{"compound": "Zn₃As₂S₂Cl₈", "space_group": "C2/m", "method": "DFT (PBEsol)", "formation energy [eV per atom]": -0.72}